First-principles data

When B2 LaZn (210) is calculated with r²SCAN, the specific surface energy is 1.01 J/m².